DFT results

[r2SCAN shifted to the HSE06 gap] K2SnCl4·H2O in Pnma: refractive index at 589 nm (along a) = 1.83, refractive index at 589 nm (along b) = 1.81, refractive index at 589 nm (along c) = 1.77
[r2SCAN shifted to the HSE06 gap with spin–orbit coupling] K2BiWO4(PO4) in Ibca: refractive index at 589 nm (along a) = 1.83, refractive index at 589 nm (along b) = 1.86, refractive index at 589 nm (along c) = 1.83
[r2SCAN shifted to the HSE06 gap] vanadyl phosphate in C2/c: refractive index at 589 nm (perpendicular to the bc plane) = 2.55, refractive index at 589 nm (along b) = 2.67, refractive index at 589 nm (along c) = 3.29
[r2SCAN shifted to the HSE06 gap with spin–orbit coupling] BiAsO3 in P21/m: refractive index at 589 nm (at 3° from a) = 2.26, refractive index at 589 nm (nearly perpendicular to the ab plane) = 2.33, refractive index at 589 nm (along b) = 2.43